Simulation summary

At the r2SCANh level, NiV2O6 (P21/c) shows an E_form of -2.28 eV/atom.

At the r2SCAN+U level, VAg₃O₄ (P-43n, cubic) shows an E_form of -1.18 eV/atom.